DFT results

Ta3CoB5 [R32], (01-12) surface, no spin; r2SCAN meta-GGA; specific surface energy: 3.0 J m-2
Hf₃TaO (310) [Pm3̄m]; r2SCAN meta-GGA; specific surface energy: 2.2 J m-2
BeGa₂SnP₄ (102) [I4̄]; r2SCAN meta-GGA; specific surface energy: 1.0 J m-2
CsRb₂YNb₂O₈ (0001) [P3̄m1]; r2SCAN meta-GGA; specific surface energy: 0.4 J m-2
HoCoNi₂B₂ (111) [Cmmm], non-spin-polarized; DFT-LDA; specific surface energy: 2.4 J m-2
Y₃NiIr₂Al₃ (213̄1) [P6̄2m], non-spin-polarized; r2SCAN meta-GGA; specific surface energy: 1.5 J m-2
Ta₁₂Ni₁₁B₁₀ (101̄0) [P6̄m2], non-spin-polarized; r2SCAN meta-GGA; specific surface energy: 2.5 J m-2
Li₃Zn₂Be₈B₃O₁₆ (104) [P4̄]; r2SCAN meta-GGA (remark: may be polar); specific surface energy: 1.3 J m-2